Simulation summary

rhombohedral PbAsO₃Cl [No. 148]
functional: r2SCAN with spin-orbit coupling
VBM spin splitting (r2SCAN): 0.000 meV
αR (VBM, r2SCAN): 0.00 eV Å
r2SCAN spin splitting at the conduction band minimum: 0.000 meV
r²SCAN conduction-band-edge Rashba constant: 0.00 eV Å
valence-band-edge valley splitting calculated with r²SCAN: 0.000 meV

tetragonal La₂O₂Te [No. 139]
functional: r2SCAN with spin-orbit coupling
VBM spin splitting (r2SCAN): 0.000 meV
αR (VBM, r2SCAN): 0.00 eV Å
r2SCAN spin splitting at the conduction band minimum: 0.000 meV
r²SCAN conduction-band-edge Rashba constant: 0.00 eV Å
valence-band-edge valley splitting calculated with r²SCAN: 0.000 meV

Sc4O4SeS [P-3m1]
functional: r2SCAN with spin-orbit coupling
VBM spin splitting (r2SCAN): 0.000 meV
αR (VBM, r2SCAN): 0.00 eV Å
r2SCAN spin splitting at the conduction band minimum: 0.000 meV
r²SCAN conduction-band-edge Rashba constant: 0.00 eV Å
valence-band-edge valley splitting calculated with r²SCAN: 0.000 meV